Calculated properties

When the (110) face of TiRuO3 in P2_1/m (10.8 Å thin film) is calculated with DFT-HSE06, the surface energy is 1.18 J/m2.